Simulation summary

r²SCAN ΔSCF on r²SCAN+rVV10 geometries predicts that a C atom (in C4H10AlO; bonded to 3 H and C; one of 2 alike) of the adsorbed product of the step AlMe2(OiPr) → AlMe(OiPr)* + Me* on bare TiN(100) (coverage 0.86 per nm²) (remark: not checked against measurements; the program warned about the relaxation's electronic state; the product may have lower forms; the hole is probably overscreened in this small cell; a charge-transfer final state, so the main line may lie higher) has a core-level C 1s binding-energy shift (relative to C bonded to 3 H and C in gaseous AlMe2(OiPr), after adding the adsorbate-free surface's work function) of -1.18 eV and a final-state (screening) part of the C 1s shift (relative to C bonded to 3 H and C in gaseous AlMe2(OiPr), after adding the adsorbate-free surface's work function) of -1.44 eV. PBEsol ΔSCF on r²SCAN+rVV10 geometries predicts that a C atom (in a molecule with no bond to the surface; bonded to 2 H and 2 C; one of 2 alike) of intact adsorbed BuPO3H2 on α-Al2O3 (0001) (hydroxylated, bridging OH: 15.3 nm⁻²) (surface concentration Γ = 0.73 nm⁻²) (remark: not checked against measurements) has a core-level C 1s binding-energy shift (relative to C bonded to 2 H and 2 C in gaseous BuPO3H2, a mean over 2 such atoms) of -0.99 eV. r²SCAN ΔSCF on r²SCAN+rVV10 geometries predicts that a C atom (bonded to H, C and N; one of 2 alike) of intact adsorbed imidazole on dimerized Si(100) (2×1) with a monolayer of Cl, one on each dimer atom (surface concentration Γ = 0.85 nm⁻²) (remark: not checked against measurements; a bond of the surface opens; less sure, as electrons probably drifted into a level that the hole pulls down) has a core-level C 1s binding-energy shift (relative to C bonded to H, C and N in gaseous imidazole, a mean over 2 such atoms) of 0.74 eV and a final-state (screening) part of the C 1s shift (relative to C bonded to H, C and N in gaseous imidazole, a mean over 2 such atoms) of -1.86 eV. PBEsol ΔSCF on r²SCAN+rVV10 geometries gives a C atom (bonded to 3 H and N; C-N 1.46 Å; one of 2 alike) of intact adsorbed SiMe2(NMe2)2 on clean m-HfO2(001) (surface concentration Γ = 0.95 nm⁻²) (remark: not checked against measurements; the surface is metastable, as it has a lower form; a bond of the surface opens) a carbon 1s core-level shift (CLS) vs. the C atom with 3 H and one N as nearest neighbours in the free SiMe2(NMe2)2 molecule of 0.19 eV.